We ran LAK on r²SCAN geometries on an O atom (neighbours Ga at 1.92 Å (which has 4 O), Ga at 2.12 Å (5 O), In at 2.16 Å (5 O), In at 2.22 Å (5 O); 3.6 Å from the defect) at interstitial H (charge -1; as H on metal; nearest metals Zn at 1.7 Å, In at 1.9 Å, Zn at 2.6 Å, Zn at 3.4 Å and Ga at 3.4 Å) in InGaZnO$_4$ (amorphous) (remark: such values missed their lab check; a learned potential made the glass; usually not the lowest form at this charge) and found that its quadrupole coupling C_Q of ¹⁷O is 2.87 MHz and its field-gradient asymmetry η is 0.32.